Compound, Space group, Method, Result
Ba₂ZnHfS₅ (barium zinc hafnium sulfide), Cmc2₁, HSE, calculated Eg (direct) 2.03 eV; calculated Eg^SOC 1.90 eV; calculated min. direct gap (incl. SOC) 2.01 eV
Ca3LaSn12, P4/mmm, r²SCAN, worst-axis resistivity scaling figure of merit ρ0 × λ 17.8 ×10⁻¹⁶ Ω m²
Rb₄CaMn₃F₁₂ (rubidium calcium manganese fluoride), Im3̄m, r2SCAN+U, Néel point 43 K; mean-field estimate of the ordering temperature 69 K; Weiss constant θ -71 K; spin-wave bandwidth 7.1 meV; maximum spin-wave velocity 2.7 km s⁻¹
Ca₃Zn₄Ga₂ intermetallic, C2/m, r²SCAN, Zn 3d electron count per atom (filled states) 10; Zn 3d-band center vs. EF (occupied states) -7.56 eV; Ga 4s electron count per atom (filled states) 1.6; Ga 4s-band center vs. EF (occupied states) -6.48 eV; Ga 4p electron count per atom (filled states) 3.7; Ga 4p-band center vs. EF (occupied states) -2.43 eV